DFT results

bare Cu(111) surface, reaction RuO4 → RuO3* + O* at a full inhibitor layer of butyltrihydroxysilane (bound by Si(nBu)(OH)3 → SiC4H11O3* + ½ H2; 5.4 per nm²), less one molecule per cell,, surface cell area 1.48 nm² by r²SCAN+rVV10 (remark: the inhibitors move aside, over an unknown barrier; the reference layer relaxed to a lower form) -> reacting Ru–O bond distance at the saddle point 2.72 Å, reacting Ru–Cu bond distance at the saddle point 3.18 Å, reacting O–Cu bond distance at the saddle point 1.90 Å